First-principles data

the elementary step Ir(acac)* + O* → Ir(CH3C(O)CHC(CH2)O)* + OH* on the Ir(100) surface (acac: acetylacetonate) was studied in harmonic transition-state theory on rev-vdW-DF2 (remark: this method missed its lab check on barriers), where its log10 of the forward rate constant in s⁻¹ (200 °C, per site at unit coverages) equals 3.6, its log10 of the forward rate constant in s⁻¹ (300 °C, per site at unit coverages) equals 5.1, its log10 of the forward rate constant in s⁻¹ (400 °C, per site at unit coverages) equals 6.2 and its log10 of the backward rate constant in s⁻¹ (300 °C, per site at unit coverages) equals 0.8.
Within harmonic transition-state theory on rev-vdW-DF2, the loss of one O atom from adsorbed MoOCl3 to the Mo(110) surface, leaving MoCl3* and O*, at a CH3 precoverage of 7.1 per nm² (supercell area of 1.12 nm²) (remark: this method missed its lab check on clean surfaces' barriers; the layer rearranges into a higher form than its reference, and a lower one may exist; the saddle has no imaginary mode on a rigid slab; may be too fast, as any rise to the separated fragments isn't counted; further bonds break past the saddle) is found to have a log10 of the forward rate constant in s⁻¹ (200 °C) of 6.8, a log10 of the forward rate constant in s⁻¹ (300 °C) of 7.8 and a log10 of the forward rate constant in s⁻¹ (400 °C) of 8.5.
the reaction cyclo[CH2CH2CH2CHCH2CH2CHCH]* → cod* + H* on Rh(100) (cod: 1,5-cyclooctadiene) was studied in harmonic transition-state theory on rev-vdW-DF2 (remark: this method missed its lab check on barriers), where its log10 of the forward rate constant in s⁻¹ (200 °C) equals 9.4, its log10 of the forward rate constant in s⁻¹ (300 °C) equals 10.1, its log10 of the forward rate constant in s⁻¹ (400 °C) equals 10.6 and its log10 of the backward rate constant in s⁻¹ (300 °C, per site at unit coverages) equals 6.0.
the reaction Ru(C2H5)Cp(CO)2* → Ru(C2H5)(CO)2* + (Cp)* on Ru(0001) precovered with 3.1 C2H5 per nm² (1.59 nm² cell) was studied in harmonic transition-state theory on RPBE//rev-vdW-DF2 (remark: the barrier may be too high, as the path starts above the reactants' lowest state; the path may rise further; only an estimate, as no saddle converged; may be too fast, as any rise to the separated fragments isn't counted; the reactant is unbound in this method, so this means little), where its log10 of the forward rate constant in s⁻¹ (200 °C) equals 3.9, its log10 of the forward rate constant in s⁻¹ (300 °C) equals 5.6 and its log10 of the forward rate constant in s⁻¹ (400 °C) equals 6.8.
Within harmonic transition-state theory on r²SCAN+rVV10//rev-vdW-DF2, CH2C(C)C(C)CH2(ads) → CH2C(C)CC(ads) + CH2(ads) on mixed-terminated (Al/Ru) RuAl(110) (remark: the same calculation in rev-vdW-DF2 missed its lab check on barriers; the slab's lower magnetic state isn't used) is found to have a log10 of the forward rate constant in s⁻¹ (200 °C) of -0.8, a log10 of the forward rate constant in s⁻¹ (300 °C) of 1.7, a log10 of the forward rate constant in s⁻¹ (400 °C) of 3.5 and a log10 of the backward rate constant in s⁻¹ (300 °C, per site at unit coverages) of 3.4.
Within harmonic transition-state theory on rev-vdW-DF2, the elementary step Al(CH2CHCH2)I* + * → Al(CH2CHCH2)* + I* on NiAl(100) with Al termination (remark: this method missed its lab check on barriers) is found to have a log10 of the forward rate constant in s⁻¹ (200 °C) of 11.9, a log10 of the forward rate constant in s⁻¹ (300 °C) of 11.9, a log10 of the forward rate constant in s⁻¹ (400 °C) of 11.9 and a log10 of the backward rate constant in s⁻¹ (300 °C, per site at unit coverages) of 9.0.
the reaction Cu(dmap)* → Cu(CH3N(CH2)CH2CH(CH3)O)* + H* on Al/Cu-terminated θ-CuAl2(101) (dmap: 1-dimethylamino-2-propoxide) was studied in harmonic transition-state theory on rev-vdW-DF2 (remark: this method missed its lab check on barriers), where its log10 of the forward rate constant in s⁻¹ (200 °C) equals -4.5, its log10 of the forward rate constant in s⁻¹ (300 °C) equals -1.3 and its log10 of the forward rate constant in s⁻¹ (400 °C) equals 1.0.